- pseudobrookite-type aluminum titanate, ion: H, by: interstitial, directions: 3: a learned potential (on structures that it relaxed and DFT didn't) ML-potential 3D percolation barrier for interstitial H migration 1.767 eV
- MgMnO3 in R-3, ion: H, by: interstitial, directions: 3: a learned potential (on structures that it relaxed and DFT didn't) ML-potential 3D percolation barrier for interstitial H migration 0.849 eV